First-principles data

[mTASK] CdHgSe₄Zn₂ in I-42m: direction-averaged hole mass mh (harmonic mean) = 0.286 m₀
[vdW-DF-cx] MgTe₄Zn₃ in P3m1: direction-averaged hole mass mh (harmonic mean) = 0.255 m₀
[r²SCAN] MgHgTe2 in Amm2: direction-averaged hole mass mh (harmonic mean) = 0.194 m₀, total-energy difference E − E(ordered I-42d) = -2.518 meV/atom
[LDA] AlN in Fm-3m: direction-averaged hole mass mh (harmonic mean) = 0.602 m₀
[GLLB-SC] BGa₃P₄ in I-42m, atomic ordering with I-42m symmetry: direction-averaged hole mass mh (harmonic mean) = 0.278 m₀
[GGA-PBEsol] AgNa₂PS₄ in I-4: direction-averaged hole mass mh (harmonic mean) = 1.117 m₀
[TM] 9R perovskite BaO₃Si: direction-averaged hole mass mh (harmonic mean) = 1.865 m₀
[LDA] BaBi₂HfO₆ in R3, +2.25% shear, axes [0001] and [1-100] (remark: doubtful): direction-averaged hole mass mh (harmonic mean) = 2.042 m₀
[GGA-PBEsol] Ti2RuNiBi2 in I-42d, -0.8% biaxial strain in the (001) plane: direction-averaged hole mass mh (harmonic mean) = 0.731 m₀, elastic strain energy = 1.676 meV/atom, mean in-plane stress σ∥ (positive = tensile) = -1.781 GPa
[WC] Hg₂Mg₂SSe₃ in R3m (remark: doubtful: the gap is so narrow that the bands may be inverted): direction-averaged hole mass mh (harmonic mean) = 0.125 m₀
[PBEsol+D3(BJ)] O₈SiSn₂Zn₂ in C2/m, constrained to the Cd₂Sn₂SiO₈ lattice (remark: doubtful): direction-averaged hole mass mh (harmonic mean) = 4.180 m₀
[r²SCAN] Nb₂Ru₃Sn₂ in R3m (remark: doubtful: the gap is so narrow that the bands may be inverted): direction-averaged hole mass mh (harmonic mean) = 0.980 m₀
[GGA-PBEsol] AlAs₃Ga₃P in P3m1: direction-averaged hole mass mh (harmonic mean) = 0.161 m₀
[r²SCAN-L] BaIO₆Tl in P312 (remark: doubtful): direction-averaged hole mass mh (harmonic mean) = 5.548 m₀
[r²SCAN+D3(BJ)] Xe in Im-3m (remark: doubtful): direction-averaged hole mass mh (harmonic mean) = 1.600 m₀
[GGA-PBEsol] F₅HfK₂NaO in I4mm: direction-averaged hole mass mh (harmonic mean) = 3.705 m₀